DFT results

Formula	Space group	Case	Functional	Remark	Result
tetragonal AgAu₂Zn	P4/mmm	P = 3 GPa	GGA-PBEsol	-	atomic volume 16 Å³ per atom
trigonal AlAs₃Ga₇N₅	P3m1	-3% equibiaxial strain in (0001)	HSE	-	computed band-gap energy 0.0 eV
AuSiAs	R3m	-	GGA-PBEsol	-	reciprocal of the direction-averaged inverse hole effective mass 0.248 m_0; VRH shear modulus G 31.25 GPa; Hill-averaged Young's modulus 81.83 GPa; stiffness matrix element C11 102.9 GPa; stiffness matrix element C12 23.84 GPa
trigonal Cd₃S₂Te	P3m1	-	r²SCAN	doubtful	lattice thermal conductivity parallel to c (300 K) 4.218 W/(m K)
AgZn2AlTe4	I-42m	-	rev-vdW-DF2	-	computed band-gap energy 0.8 eV
orthorhombic AlGaNbTi	Pmmm	-	r²SCAN	without LO-TO splitting	highest-frequency Γ mode without LO–TO splitting 333 cm-1
monoclinic CNS₂Y₄	P2/m	-	r²SCAN	-	electron-phonon coupling constant λ 0.277; electron mean free path at 300 K 10.96 nm
monoclinic CO₂	C2/c	-	optB88-vdW	-	computed band-gap energy 6.3 eV
monoclinic Be₂Li₃NaS₂Te₂	Cm	-	optPBE-vdW	doubtful	reciprocal of the direction-averaged inverse hole effective mass 0.582 m_0
monoclinic Cs₂F₄RbTl	P2/m	-	r²SCAN	-	softest optical mode frequency at q = 0 (negative if unstable) -32.95 cm-1
rhombohedral ordered BaS₀.₅Se₀.₅	R3̄m	ε_[0001] = -0.8%, uniaxial	TPSS	-	computed band-gap energy 2.1 eV
tetragonal CdSnTe₄Zn₂	I4̄	ε_[001] = +1.5%, uniaxial	HSE	-	a-axis length 6.546 Å; lattice parameter c 12.89 Å; calculated density 5.245 g/cm³; nearest-neighbor distance averaged over all atoms 2.753 Å; shortest center-to-vertex distance in the Sn coordination polyhedron 3.083 Å; longest Sn–X distance (X = first-shell neighbor) 3.083 Å
orthorhombic MgPb₂Sn₂Te₅	Imm2	-	HSE	-	computed band-gap energy 0.5 eV
trigonal GeI₆SbTl	P312	-	r²SCAN	-	computed band-gap energy 1.8 eV
1T-HfS₂	P3̄m1	ε_[11̄00] = +3%, uniaxial	rev-vdW-DF2	-	atomic volume 23 Å³ per atom
wurtzite SZn	P6₃mc	ε_[11̄00] = -1.5%, uniaxial	Stillinger-Weber (force field)	-	strain energy 0.943 meV per atom; uniaxial stress (+ tensile, − compressive) -1.013 GPa